Computed values

compound	space group	method	formation energy [eV/atom]
Cs3Ru2Cl9	R3m	r2SCAN+rVV10	-1.56
Rb2ICl2	Cmmm	GGA-PBE	-1.57